Calculated properties

At the SevenNet-l3i5 (machine-learned potential) level, HfSiC₂ [P6₃mc] shows a GH of 50.61 GPa, a modulus of elasticity (Hill average) of 137.3 GPa, a stiffness matrix element C11 of 245.4 GPa, a stiffness matrix element C12 of 105.9 GPa, a stiffness matrix element C13 of 121.4 GPa and a stiffness matrix element C33 of 250.5 GPa.

At the PET-MAD-S 1.6 (machine-learned potential) level, Hf₃Ti₂NbN₆ (hafnium titanium niobium nitride) [Amm2] shows a GH of 128.5 GPa, a modulus of elasticity (Hill average) of 325.5 GPa, a ν (Hill average) of 0.266, a polycrystalline P-wave velocity of 6.283 km/s, a speed of sound (shear waves, polycrystal) of 3.546 km/s and a Debye temperature derived from elastic moduli of 529.0 K.

At the GFN1-xTB (tight binding) level, hexagonal diamond silicon shows a GH of 44.86 GPa, a modulus of elasticity (Hill average) of 114.0 GPa, a stiffness matrix element C11 of 150.9 GPa, a stiffness matrix element C12 of 53.32 GPa and a stiffness matrix element C13 of 41.73 GPa. In the lab, Si (Fd-3m) shows a shear modulus of 66.6 GPa (isotropic aggregate from single-crystal data). In the lab, Si (phase not stated) shows a Young's modulus of 165 GPa (melt-infiltrated phase in SiC/SiC composite matrix, nanoindentation).

At the PET-MAD-S 1.6 (machine-learned potential) level, B₄N₃P [Pmm2] shows a GH of 262.3 GPa, a modulus of elasticity (Hill average) of 599.8 GPa, a ν (Hill average) of 0.143, a calculated Vickers hardness (empirical relation) of 39.61 GPa, a polycrystalline P-wave velocity of 13.73 km/s and a speed of sound (shear waves, polycrystal) of 8.862 km/s.

At the SevenNet-0 (machine-learned potential) level, CsCl-type IrGa [Pm-3m] shows a GH of 18.63 GPa, a modulus of elasticity (Hill average) of 54.25 GPa, a stiffness matrix element C11 of 225.8 GPa, a stiffness matrix element C12 of 195.4 GPa, a stiffness matrix element C44 of 21.37 GPa and a ν (Hill average) of 0.456.

At the PET-OMAD-S (machine-learned potential) level, ZrMo3C2N2 [P-3m1] shows a GH of 160.9 GPa, a modulus of elasticity (Hill average) of 408.9 GPa, a stiffness matrix element C11 of 455.0 GPa, a stiffness matrix element C12 of 175.7 GPa, a stiffness matrix element C13 of 209.9 GPa and a stiffness matrix element C33 of 601.2 GPa.

At the PET-OMat-S (machine-learned potential) level, ZnGeN2 [R-3m] shows a GH of 68.62 GPa, a modulus of elasticity (Hill average) of 184.1 GPa, a stiffness matrix element C11 of 406.6 GPa, a stiffness matrix element C12 of 113.2 GPa, a stiffness matrix element C13 of 77.46 GPa and a stiffness matrix element C33 of 390.8 GPa.

At the SevenNet-0 (machine-learned potential) level, MgGeN₂ (magnesium germanium nitride) [P2₁/c] shows a GH of 60.93 GPa, a modulus of elasticity (Hill average) of 157.9 GPa, a ν (Hill average) of 0.296, a polycrystalline P-wave velocity of 7.159 km/s, a speed of sound (shear waves, polycrystal) of 3.854 km/s and a Debye temperature derived from elastic moduli of 549.8 K.